DFT results

Formula, Symmetry, System, Functional, Energy relative to the unstrained cell [meV/atom], "Uniaxial stress, positive in tension [GPa]"
tetragonal Zr2HfSr3O9, "P4/mmm, tetragonal", +1% strain applied along the [001] axis, r2SCAN meta-GGA, 1.297, 3.083
rhombohedral CrCdSe2, "R3m, rhombohedral", -1% strain applied along the [11-20] axis, SevenNet-0 (machine-learned potential), 0.191, -0.219